DFT results

Compound; Space group; Case; Functional; Remark; Result
unsupported 10-cation-layer (111) slab cleaved from ferroelectric o-ZrO₂ (Pca21); -; polar axis: c, adsorbates: none; PBEsol on r2SCAN+rVV10 geometries; "not checked against measurements; it may have no barrier to the lower form; only metastable"; electron potential energy in vacuum outside the positive polar surface minus that outside the negative one -2.98 eV
atomic oxygen occupying a subsurface interstice of nickel/silicon-terminated NiSi(010); -; b shortest, c longest (b < a < c), O layer of 10.4 nm⁻², 6 per cell, least tightly bound atom in the most stable site at depth ≤ 2.15 Å, with the others still on the surface; r2SCAN+rVV10 on rescaled rev-vdW-DF2 geometries; "the same calculation in rev-vdW-DF2 missed its lab check on pure metals; a whole plane shifted sideways, so it may depend on the slab's size; metastable, as a structure with another adatom moved lies lower"; energy relative to the O adatom 1.39 eV
interstitial Cr solute atom in hydrogen-containing amorphous silicon nitride (SiN:H, 20% H); -; total charge 0, sample mean over the set of cells; DD-PBE0 on r2SCAN geometries; "not checked against measurements; the glass is a bond-switching model; a lower path may be missing; the guest binds to a flaw of the glass in some cells"; energy barrier to migrate 10 Å from the most stable site 2.73 eV
Cu(P(CH3)3)Cp adsorbed on Al-terminated θ-CuAl2(001) precovered with 6.0 C2H5 per nm²; -; simulation cell of 1.83 nm² in the surface plane; RPBE//rev-vdW-DF2; "the same calculation in rev-vdW-DF2 missed its lab check on clean surfaces; the search may have missed a lower arrangement of the layer; it binds differently on the clean surface"; coverage-induced change in adsorption energy from the clean surface (positive if weaker) 0.76 eV
tantalum substituted for silicon at the (114)[1-10] symmetrical tilt grain boundary in C11b-structured WSi₂; -; optimal segregation site, A = 0.82 nm² per solute atom; r2SCAN; -; "nearest Si neighbour distance from the Ta solute 2.37 angstrom; nearest W neighbour distance from the Ta solute 2.65 angstrom; Bader charge of the tantalum solute 0.82 e; V_Vor(Ta solute) 14.9 Å3"
amorphous Ga₂O₃; -; O atom (of those within 4 Å) whose 1s level changes most at an O vacancy (charge +2); r2SCAN ΔSCF; "not checked against measurements; a learned potential made the glass; some sites aren't minima in HSE06; some sites include a lasting rearrangement of the glass"; 1σ spread of the O 1s core-level binding-energy shift over 39 sites 0.48 eV
Ti at the coincidence boundary between Ru (0001) and WC-prototype TaN (0001) terminated by N; -; Ru replaced by a solute atom 1.0 Å from the interface, coverage one solute per 1.01 nm², 16 and 13 surface cells matched, relative rotation 13.9°, TaN strained 2.2% and 2.2%; r2SCAN; "not checked against measurements; an idealized interface, with no sites tried inside the TaN"; impurity segregation energy with respect to the substitutional position in bulk Ru (negative = attractive) -0.85 eV
zinc-blende GaSb; F-43m; Ir on Ga's site, with the pure elements as reservoirs; r2SCAN+rVV10 with HSE06 band edges; "an unsure finite-size correction; not checked against measurements"; "defect formation energy with EF halfway between the VBM and CBM 1.80 eV; defect charge state q (EF at midgap) 0.00 e"
bulk LaCl3; P63/m; etch reaction LaCl3(s) + 3 C2H6(g) → La(C2H5)3(g) + 3 HCl(g); RPBE//r2SCAN+rVV10; only r2SCAN+rVV10 has a lab check's verdict; ΔE_overall per atom removed 9.64 eV
beta-silicon nitride; P6₃/m, No. 176; iridium substituting for silicon, charge -2, spin 1/2, about C1 symmetry, nucleus: Si with 4 N at 1.63 to 1.77 Å, 3.04 Å from the atom with the most spin; PBEsol on HSE06 geometries; "the ground state is unsure; the isotropic part lacks core polarization"; "isotropic hyperfine interaction with the ²⁹Si nucleus -12.8 MHz; axial component b of the ²⁹Si hyperfine tensor (A∥ = a + 2b) -1.02 MHz"
reaction of adsorbed MoBr₄ with adsorbed hydrogen to form adsorbed MoBr₃ and adsorbed HBr on Mo/Si-terminated tetragonal MoSi₂(110); -; -; RPBE//rev-vdW-DF2; this method puts whole depositions too far uphill; reaction energy E_rxn, non-interacting separate adsorbates 1.39 eV
dissociation of adsorbed cyclo[CH₂CH₂CH₂CH₂CH₂CH₂CH₂CH₂] into cyclo[CH₂CH₂CH₂CH₂CH₂CH₂CH₂CH]* and H* on Pt(111); -; -; RPBE//rev-vdW-DF2; not checked against measurements; reaction energy E_rxn, non-interacting separate adsorbates 0.10 eV